Computed values

Mo at the Σ5 (310)[001] symmetric tilt grain boundary in fcc Ir, substituting for Ir, 1.07 solute atoms per nm² | r2SCAN | shortest Mo-Ir distance: 2.62 Å | Bader charge of the Mo solute: 1.26 e | expansion normal to the boundary, relative to the clean one: 0.00 Å